{"compound": "GaAl₂Sb₃", "space_group": "Imm2", "system": "(010) face, 19.6 Å film", "method": "DFT-r2SCAN", "EA [eV]": 4.04}